Calculated properties

Compound	Case	Method	Remark	Result
gaseous RuOBr4	name: tetrabromooxoruthenium	B2GP-PLYP-D3(BJ)//ωB97X-D3(BJ)	not checked against measurements; this method's vertical and adiabatic electronic energies are in an impossible order, so at least one is poor	IE_v 9.41 eV; adiabatic IP (cation undergoes rearrangement) 9.79 eV
gaseous MoO2H(iPr-amd)	name: (N,N'-diisopropylacetamidinato)hydridodioxomolybdenum	B2GP-PLYP-D3(BJ)//ωB97X-D3(BJ)	not checked against measurements	IE_v 8.44 eV; adiabatic IP (cation undergoes rearrangement) 6.48 eV; EA_ad 0.79 eV; vertical detachment energy of the anion 1.84 eV
gaseous LaCl3(SMe2)	name: trichloro(dimethyl sulfide)lanthanum	CCSD(T)//ωB97X-D3(BJ)	not checked against measurements	IE_v 10.44 eV; adiabatic ionisation energy 9.01 eV; vertical electron affinity 0.29 eV; EA_ad 0.87 eV; vertical detachment energy of the anion 1.26 eV
gaseous VH(NHMe)3	name: hydridotris(methylamido)vanadium	ωB97M-V//ωB97X-D3(BJ)	not checked against measurements; unsure, as CCSD(T) disagrees	IE_v 7.23 eV; adiabatic ionisation energy 6.53 eV
gaseous PdCpH	name: (cyclopentadienyl)hydridopalladium	B2GP-PLYP-D3(BJ)//ωB97X-D3(BJ)	not checked against measurements	IE_v 7.59 eV; adiabatic IP (cation undergoes rearrangement) 6.59 eV; vertical electron affinity 0.99 eV; EA_ad 1.37 eV
gaseous SbH2(NiPr2)	name: (diisopropylamido)dihydridoantimony	PBE0-D3(BJ)//ωB97X-D3(BJ)	not checked against measurements	IE_v 7.54 eV
gaseous TeMe(OtBu)	name: (tert-butoxo)(methyl)tellurium	ωB97M-V//ωB97X-D3(BJ)	not checked against measurements	IE_v 7.79 eV; adiabatic ionisation energy 7.47 eV; EA_ad 0.54 eV; vertical detachment energy of the anion 1.71 eV
gaseous AlF3(thf)	name: trifluoro(tetrahydrofuran)aluminium	CCSD(T)//ωB97X-D3(BJ)	not checked against measurements	IE_v 12.07 eV; adiabatic ionization energy (cation is a weakly bound complex of fragments) 10.78 eV; AEA with rearrangement upon electron attachment 1.17 eV; vertical detachment energy of the rearranged anion 4.32 eV
gaseous ScCl2(NMe2)	name: dichloro(dimethylamido)scandium	ωB97M-V//ωB97X-D3(BJ)	not checked against measurements	IE_v 8.86 eV; adiabatic ionisation energy 8.24 eV; vertical electron affinity 0.84 eV; EA_ad 1.13 eV; vertical detachment energy of the anion 1.32 eV
gaseous PH2(NiPr2)	name: (diisopropylamino)phosphine	CCSD(T)//ωB97X-D3(BJ)	not checked against measurements	IE_v 8.19 eV
gaseous YCl2(NiPr2)	name: dichloro(diisopropylamido)yttrium	r2SCAN-D4//ωB97X-D3(BJ)	not checked against measurements	IE_v 7.71 eV; adiabatic ionisation energy 7.32 eV; AEA with rearrangement upon electron attachment 0.96 eV; vertical detachment energy of the rearranged anion 1.27 eV
gaseous Ti(OMe)4(AsH3)	name: (arsine)tetramethoxotitanium	B2GP-PLYP-D3(BJ)//ωB97X-D3(BJ)	not checked against measurements	IE_v 9.59 eV; adiabatic ionization energy (cation is a weakly bound complex of fragments) 7.08 eV; electron affinity (adiabatic, anion in loosely held pieces) 0.27 eV; E(neutral) − E(anion) at the optimised anion geometry (weakly bound fragments) 1.12 eV
gaseous SeMePh	name: methyl(phenyl)selenium	PBE0-D3(BJ)//ωB97X-D3(BJ)	not checked against measurements	IE_v 7.64 eV; adiabatic ionisation energy 7.56 eV
gaseous SnF4(NH3)	name: amminetetrafluorotin	CCSD(T)//ωB97X-D3(BJ)	not checked against measurements	IE_v 13.54 eV; adiabatic ionization energy (cation is a weakly bound complex of fragments) 10.71 eV; vertical electron affinity 0.52 eV; EA_ad 1.34 eV; vertical detachment energy of the anion 2.99 eV
gaseous Cr(CO)4(CNMe)	name: tetracarbonyl(methyl isocyanide)chromium	ωB97M-V//ωB97X-D3(BJ)	the double hybrid and the other functionals disagree	IE_v 7.04 eV
gaseous Mo(CO)(PMe3)	name: carbonyl(trimethylphosphine)molybdenum	CCSD(T)//ωB97X-D3(BJ)	not checked against measurements	IE_v 6.13 eV; vertical electron affinity 0.69 eV
gaseous SbCl2(NEt2)	name: dichloro(diethylamido)antimony	PBE0-D3(BJ)//ωB97X-D3(BJ)	not checked against measurements	IE_v 8.34 eV; EA_ad 1.48 eV; vertical detachment energy of the anion 2.95 eV